Computed values

compound & space group & functional & result \\
\hline
YPO$_2$F$_2$ & P$\bar{4}$m2 & optB88-vdW & volume per atom 12.7 Å3/atom \\
B3AlP2Sb2 & P3m1 & HISS & bulk modulus B$_0$ 118 GPa \\